First-principles data

Q: What does r²SCAN give for Nb$_{8}$Ag$_{5}$O$_{24}$ [P222] (remark: the magnetic order is undecided)?
A: The E(lowest non-FM order) − E(FM) is 4 meV per magnetic atom.